Computed values

## cleavage of the Si–O bond of the borosilicate glass model cluster Si(OH)₃-OB(OH)₃⁻ by aqueous HF, 3 further explicit waters, etchant at 1 mol/L, associative path
B3LYP-D4/C-PCM results
remark: this method missed its lab check
free energy difference at 25 °C between the two points that fix the ωB97M-V barrier (upper minus lower): 78.2 kJ/mol

## the aqueous cleavage of the Si-O bond of Si(OSi(OH)3)2F-OSi(OH)3 (a cluster model of SiO2) by OH⁻, 3 further explicit waters, etchant at 1 mol/L, associative path
B3LYP-D4/C-PCM results
remark: this method missed its lab check
free energy difference at 25 °C between the two points that fix the ωB97M-V barrier (upper minus lower): 71.5 kJ/mol